First-principles data

In3Sc6P2N (C2/m, #12) was studied in r2SCAN+D3(BJ), where its near-Fermi-level density of states (DOS, window half-width ≈ 0.4 eV) equals 0.453 states/eV per atom and its energy relative to the composition-weighted average of Sc2InN and Sc2InP in their R-3m forms equals 41.43 meV/atom. Ga5InP6 (R3, #146) was studied in GGA-PBEsol, where its E_form equals -0.36 eV per atom. Hf2Ge (I4/mcm, #140) was studied in HSE12+SOC, where its near-Fermi-level density of states (DOS, window half-width ≈ 0.2 eV) equals 0.327 states/eV per atom. Within AM05, In2AlN2P (P3m1) is found to have an E_form of -0.24 eV per atom.